Calculated properties

[r2SCAN+rVV10] CoCp(CO)2 adsorbed on Si(100)-(2×1), with one H on each dimer atom, molecular adsorption, coverage 0.85 nm⁻²: shortest nonbonded distance from adsorbate C to surface H = 2.73 Å, largest change in Co-C bond length on adsorption = 0.014 Å